First-principles data

| Compound | Space group | Case | Method | Electron affinity [eV] |
|---|---|---|---|---|
| ordered Sn0.5Si0.5O2(110) slab | C222_1 | thickness t = 15.4 Å | LDA | 6.02 |